Simulation summary

Task: estimate the rev-vdW-DF2 result for Rh(CO) on Al/Rh-terminated RhAl(110) with 4.9 preadsorbed AlCl per nm² (1.01 nm² cell).
Answer: shortest Rh–Al bond length between adsorbate and surface 2.56 angstrom, nearest-neighbor distance from adsorbate Rh to surface Rh 2.91 angstrom, length of the Rh–C bond in the adsorbed state 1.90 angstrom and length of the C–O bond in the adsorbed state 1.15 angstrom